We ran r2SCAN+rVV10 with HSE06 band edges on Co₂Al₉(001) [P2₁/c]/GaSb(100) [F4̄3m] (remark: this method failed a lab check: a barrier's change between two metals on one substrate) and found that its n-type Schottky barrier is 0.66 eV and its p-type Schottky barrier is -0.05 eV.